Simulation summary

Ge3Te2Se (Cm) was studied in r2SCAN+D4, where its ΔH_f equals -0.1 eV per atom.
Within r2SCAN+U, MnOsO₄ (P2₁/c) is found to have a maximum local magnetic moment of 3.66 μ_B, a magnetization of 0.56 T, a modulus of the electron spin polarization P(E_F) of 38 % and a ferromagnetic stabilization energy relative to the lowest competing magnetic order of 30.5 meV per magnetic atom.
Within r2SCAN, NaOH (Cmcm) is found to have a shear modulus of 27.7 GPa and a modulus of elasticity of 68.5 GPa.
Within r2SCAN, Cs₃Ag₃Sb₂ (R-3m) is found to have a mass per unit volume of 5.31 g cm⁻³, an energy relative to competing phases of -28 meV/atom and an E_coh of 2.40 eV per atom.
LuCu₂ScS₄ (P3m1) was studied in HSEsol, where its ΔH_f equals -1.6 eV per atom.
CsLuHf₂O₆ (Immm) (gap: HSE06, wavelength: 589, thickness: 500) was studied in an independent-particle absorption spectrum (r2SCAN+rVV10, shifted to HSE06's gap), where its theoretical blueshift of the optical absorption onset from the electronic band gap equals 0.27 eV, its spread in the absorption edge across light polarizations equals 0.47 eV, its optical absorption coefficient α at 589 nm equals 0.00 per μm, its photovoltaic efficiency limit for an absorber thickness of 500 nm equals 0.0 %, its refractive index at 589 nm equals 1.84 and its birefringence Δn at 589 nm equals 0.092.
IrTeCl (Pmmn) was studied in r2SCAN+rVV10, where its theoretical band-gap energy equals 0.0 eV.
Within r2SCAN+U, NiCl₂ (Fd-3m) is found to have a bulk modulus K of 37 GPa. When NiCl2 (R-3m) is measured, the bulk modulus is 25.3 GPa.
Within r2SCAN+rVV10, LiCa₂P (P6₃/mmc) is found to have an energy relative to competing phases of 90 meV/atom and a Fermi-level density of states of 0.10 per eV per atom.
NpGeO₄ (I4₁/amd) was studied in PBE, where its mass per unit volume equals 7.45 g cm⁻³, its energy relative to competing phases equals 55 meV/atom and its E_coh equals 5.86 eV per atom.
CsBiS₂ (R-3m) was studied in HSE06 with spin-orbit coupling, where its ΔE_g (smallest vertical gap minus band gap, HSE06 with SOC) equals 0.40 eV and its HSE06 band gap reduction due to spin-orbit coupling equals 0.55 eV.
Within r2SCAN, B₂CS (R3m) is found to have a mass per unit volume of 2.53 g cm⁻³ and an E_coh of 5.84 eV per atom.